Calculated properties

Calculations on SnSi2C3 in P3m1 with HSE06 yield a computed Eg of 2.01 eV.

Calculations on SrTiO3 (strontium titanium oxide) in Amm2 (-1.5% strain applied along the [001] axis) with GW (G0W0@LDA) yield a computed Eg of 3.54 eV. In experiments on unstrained SrTiO3 (Pm-3m), the band gap is 3.22 eV.

With GFN1-xTB (tight binding), we obtain for rock-salt cuprous chloride a computed Eg of 1.23 eV. Measurements on CuCl (phase not stated) find a band gap of 3.4 eV (4.2 K, direct, at liquid helium temperature).

With HSEsol, we obtain for cubic boron nitride (biaxially strained by -0.8% in the (001) plane) a computed Eg of 5.59 eV. As measured, unstrained BN (zincblende, F-43m) has a band gap of 6.4 eV (300 K).

With r²SCAN, we obtain for ordered Sn0.25Ge0.75Se in Pm a computed Eg of 0.78 eV.

With MS2, we obtain for a freestanding sheet of ZrSnSe2Te2 (under an in-plane biaxial strain of +2.4%) a computed Eg of 0.00 eV.

Calculations on WIrO4 in P-6m2 with r²SCAN yield a computed Eg of 0.00 eV.

With GGA-PBEsol, we obtain for Ag7Li in Fm-3m (under +3% shear between [001] and [110]) a computed Eg of 0.00 eV.